{"compound": "gaseous IrH2F", "system": "name: fluorodihydridoiridium", "method": "ωB97X-D3(BJ)", "zero-point energy [eV]": 0.459}
{"compound": "gaseous [(NbCl5)2]⁻", "system": "doublet, anion of: niobium pentachloride dimer", "method": "ωB97X-D3(BJ)", "zero-point energy [eV]": 0.383}